Task: estimate the r2SCAN result for YTh$_{4}$CoPd$_{14}$ (C2/m, #12).
Answer: cell volume per atom 18.0 Å3/atom

Task: estimate the r2SCAN result for CdSnBr$_{6}$ (R-3, #148).
Answer: cell volume per atom 30.1 Å3/atom

Q: What does r2SCAN give for tetragonal CsN$_{3}$ (non-spin-polarized)?
A: The cell volume per atom is 21.8 Å3/atom.

Task: estimate the r2SCAN result for TlOsO$_{3}$ (P-31c, #163).
Answer: cell volume per atom 17.3 Å3/atom